Q: What does HSE give for Nb3AsTe3 (space group P63/m)?
A: The calculated band gap is 0.0 eV.